Compound, Space group, System, Theory, Remark, Result
interstitial Mg in amorphous SiO2, -, "q = +2, ensemble mean over amorphous models, lowest-energy site in each", DFT-r2SCAN, this method missed its lab check; a learned potential made the glass, first-neighbour distance of the Mg atom 1.99 angstrom
hexagonal GaN, No. 186, "magnesium on the gallium sublattice at a threading edge dislocation with b = 1/3⟨11-20⟩, Burgers vector 1/3⟨11-20⟩, line along [0001], glide plane (1-100), core structure: 5/7 ring, one defect per 10.4 Å of line", DFT-r2SCAN, -, "dNN(Mg), bulk, q = -1 2.04 angstrom; Lowdin charge of Mg, bulk defect in charge state -1 1.64 e"